Simulation summary

At the HSE06 level, Pt2AuCu (P4/mmm) (on the lattice of Ni2AuCu) shows a calculated energy band gap of 0.00 eV.